Computed values

Calculations on Nb at the Σ13 (431) symmetric tilt grain boundary about [-111] in bcc Mo (substituting for Mo 3.5 Å from the boundary plane, one solute atom per 1.01 nm²) with DFT-r2SCAN (remark: this method missed its lab check) yield an E_seg relative to a substitutional site in bulk Mo (negative if bound) of 0.05 eV.